Computed values

formula & space group & system & functional & remark & defect formation enthalpy with the Fermi energy at midgap [eV] \\
\hline
Hf$_{3}$O$_{3}$N$_{2}$ & Cm, monoclinic & Al$_{Hf}$, 2a position (0.73, 0, 0.88), optimal growth conditions for forming this defect & r²SCAN with HSE06 band edges & - & 1.80 \\
zinc molybdenum oxide Zn$_{3}$Mo$_{2}$O$_{9}$ & P2$_{1}$/m, monoclinic & Al$_{Zn}$, 2a position (0, 0, 0), optimal growth conditions for forming this defect & r²SCAN with HSE06 band edges & further charges may be stable & 0.15 \\
lithium niobate-type ZnGeO$_{3}$ & - & Zn$_{i}$, under the most favorable growth conditions for the defect & r²SCAN with HSE06 band edges & further charges may be stable & 1.38 \\
NaPrO2 & I41/amd & interstitial Pr, in the growth that favours it most & r²SCAN with HSE06 band edges & further charges may be stable & -0.64 \\
In$_{4}$CdAs$_{4}$S & R3m, rhombohedral & Gd$_{Cd}$, under the most favorable growth conditions for the defect & r²SCAN+rVV10 with HSE06 band edges & - & 1.12 \\
CuAu-ordered InAlAs2 & P-4m2 & Gd on In's site, in the growth that favours it most & r²SCAN+rVV10 with HSE06 band edges & - & 1.95 \\
corundum-type In$_{2}$O$_{3}$ & - & Al$_{In}$, under the most favorable growth conditions for the defect & r²SCAN with HSE06 band edges & - & 0.93 \\
lithium hafnium oxide Li$_{2}$HfO$_{3}$ & C2/c, monoclinic & Nb$_{Hf}$, under the most favorable growth conditions for the defect & r²SCAN with HSE06 band edges & - & -0.44 \\